* YbLa2O4I (P4/mmm): optPBE-vdW (remark: 4f levels left out) calculated band-gap energy 0.0 eV
* molybdenum(IV) selenide (P-6m2), at 1 GPa: GFN1-xTB (tight binding) (remark: doubtful: it relaxed to a cell whose proportions differ from the given one's by over 8%) calculated minimum vertical band gap 1.210 eV [expt.: MoSe2 (2H, P63/mmc) at ambient pressure: smallest direct gap 1.6 eV]
* NiSbO2 (C222_1), collinear AFM, moments changing sign from one (100) plane to the next: DFT (r2SCAN) calculated band-gap energy 0.0 eV
* Sn2Pb2GeSTe4 (Imm2), +1% biaxial strain in the (001) plane: DFT-PBEsol calculated minimum vertical band gap 0.557 eV
* MnGe2SeTe2 (Immm): TM (remark: not the ground state) calculated band-gap energy 0.0 eV
* MnFe3Co (I4mm): PET-OMat-S (machine-learned potential) lowest ω_opt(Γ) (< 0 if imaginary) 162.1 cm^-1
* Mg3Be4S3Te4 (R3m): DFT (r2SCAN) ρ_calc 3.691 g/cm^3, average nearest-neighbour interatomic distance 2.361 Å, unit-cell parameter a 3.989 Å, unit cell dimension c 70.10 Å, mean radius of the first coordination shell around the magnesium site 2.588 Å
* cadmium(II) sulfide (P4_2/mnm): GAM bulk modulus B0 45 GPa [expt.: CdS (P63mc): bulk modulus 59 GPa]